Computed values

Task: estimate the PET-MAD-S 1.6 (machine-learned potential) result for C1 Mo1 Nb1 Si1 in R3m (-3.6% biaxial strain in the (11-20) plane).
Answer: strain-induced change in total energy 37.97 meV per atom and ⟨σ$_{∥}$⟩ (tension positive) -13.23 GPa